Computed values

With DFT-r2SCAN, we obtain for Al<sub>2</sub>MgSiP<sub>4</sub> [Pc, #7] a volume per atom of 20.8 Å³/atom.
Calculations on YSr<sub>3</sub>O<sub>4</sub> [P2/c, #13] with r²SCAN+rVV10 yield a crystal density of 5.42 g/cm3, an energy relative to competing phases of 87 meV per atom, a cohesion energy of 5.75 eV per atom and a density of states at the Fermi energy of 0.20 per eV per atom.
Calculations on Tb7HfS12 [Pnnm] with r²SCAN+rVV10 yield a spin polarization of the current (negative for minority spin) of 0.00 %, an rms group velocity of electrons at the Fermi energy of 4.42 10⁵ m/s, a smallest unscreened plasma frequency for any polarisation direction of 0.67 eV, a ρλ product of 99.9 10⁻¹⁶ Ω m², a ρλ along the best axis of 41.0 10⁻¹⁶ Ω m² and a resistivity–mean free path product along the least favorable axis of 369.6 10⁻¹⁶ Ω m².
Calculations on K<sub>2</sub>Ge<sub>2</sub>Se<sub>3</sub> [C2/m, #12] with r²SCAN+rVV10 yield a crystal density of 3.81 g/cm3, an energy relative to competing phases of 133 meV per atom and a cohesion energy of 3.32 eV per atom.
Calculations on Sc<sub>5</sub>Cu<sub>9</sub>Se<sub>12</sub> [Pm, #6] with r²SCAN's bands fitted to HSE06's (with spin-orbit coupling) yield a HSE06+SOC band gap of the bands used of 0.96 eV.
With HSEsol, we obtain for AlAs3Te6 [Cm] a volume per atom of 27.9 Å³/atom.
Calculations on LuB3O6 [Cc] with DFT-r2SCAN yield a volume per atom of 10.8 Å³/atom.
With DFT-r2SCAN, we obtain for a Pd<sub>3</sub>NiLi<sub>8</sub>Si<sub>4</sub>(111) slab [P-43m, #215] (non-spin-polarized) a surface energy γ of 0.78 J/m2.